DFT results

Crystal & Space group & System & Functional & Remark & Result \\
\hline
4H-carborundum & - & Si-site Au, most stable configuration of each charge state & DD-r2SCAN & not checked against measurements & lowest principal elastic dipole moment at charge +1 and E$_{F}$ = E$_{v}$ (positive sign: defect expands the lattice) 8.1 eV; intermediate principal value of the force dipole tensor (elastic dipole, positive for dilation of the crystal) in the +1 charge state, E$_{F}$ at the valence band top 12.3 eV; maximum eigenvalue of the elastic dipole tensor P$_{ij}$ for q = +1 and E$_{F}$ = E$_{VBM}$ (positive = expansive) 15.8 eV \\
cubic diindium trioxide & - & interstitial Mg, in the most stable geometry along its diffusion pathway & DFT-HSE06 & not checked against measurements & lowest principal elastic dipole moment at charge +2 and E$_{F}$ = E$_{v}$ (positive sign: defect expands the lattice) 6.2 eV; intermediate principal value of the force dipole tensor (elastic dipole, positive for dilation of the crystal) in the +2 charge state, E$_{F}$ at the valence band top 6.2 eV; maximum eigenvalue of the elastic dipole tensor P$_{ij}$ for q = +2 and E$_{F}$ = E$_{VBM}$ (positive = expansive) 10.7 eV \\
theta-CuAl2 & I4/mcm & Cr on Cu's site & DFT-PBEsol & not checked against measurements & lowest principal value of the force dipole tensor (positive when it dilates the crystal) -0.1 eV; second-largest principal component of the elastic dipole tensor (positive if the defect expands the lattice) 2.2 eV; largest principal value of the elastic dipole tensor (positive for lattice expansion) 2.2 eV \\
wurtzite AlN & P63mc & interstitial Al, in its lowest form at each charge & DFT-r2SCAN & not checked against measurements & lowest principal elastic dipole moment at charge +1 and E$_{F}$ = E$_{v}$ (positive sign: defect expands the lattice) 8.1 eV; intermediate principal value of the force dipole tensor (elastic dipole, positive for dilation of the crystal) in the +1 charge state, E$_{F}$ at the valence band top 15.6 eV; maximum eigenvalue of the elastic dipole tensor P$_{ij}$ for q = +1 and E$_{F}$ = E$_{VBM}$ (positive = expansive) 43.1 eV \\
α-Al2O3 & R-3c & interstitial Co, in its lowest form at each charge & DFT-HSE06 & the supercell may bias an open shell's anisotropy; not checked against measurements & lowest principal elastic dipole moment at charge +2 and E$_{F}$ = E$_{v}$ (positive sign: defect expands the lattice) 9.2 eV; intermediate principal value of the force dipole tensor (elastic dipole, positive for dilation of the crystal) in the +2 charge state, E$_{F}$ at the valence band top 9.2 eV; maximum eigenvalue of the elastic dipole tensor P$_{ij}$ for q = +2 and E$_{F}$ = E$_{VBM}$ (positive = expansive) 38.6 eV \\
α-moly disilicide & I4/mmm & Mo-on-Si antisite defect & RPBE & not checked against measurements & lowest principal value of the force dipole tensor (positive when it dilates the crystal) 7.0 eV; second-largest principal component of the elastic dipole tensor (positive if the defect expands the lattice) 8.2 eV; largest principal value of the elastic dipole tensor (positive for lattice expansion) 11.4 eV \\
HfO2 & Pca21 & Al on Hf's site next to a vacancy of O, in its lowest form at each charge & DD-r2SCAN & the supercell may bias an open shell's anisotropy; not checked against measurements & P$_{min}$ (q = 0), lowest principal value of the elastic dipole tensor P$_{ij}$ (P > 0 for expansion) -17.8 eV; intermediate eigenvalue of the elastic dipole tensor in charge state 0 (positive for lattice expansion) -12.0 eV; largest eigenvalue of the defect force-dipole tensor at charge 0 (positive when the defect expands the lattice) -1.8 eV \\
wurtzite zinc monoxide & - & Zn-site K, most stable configuration of each charge state & DD-r2SCAN & not checked against measurements & P$_{min}$ (q = 0), lowest principal value of the elastic dipole tensor P$_{ij}$ (P > 0 for expansion) 12.7 eV; intermediate eigenvalue of the elastic dipole tensor in charge state 0 (positive for lattice expansion) 13.8 eV; largest eigenvalue of the defect force-dipole tensor at charge 0 (positive when the defect expands the lattice) 15.6 eV \\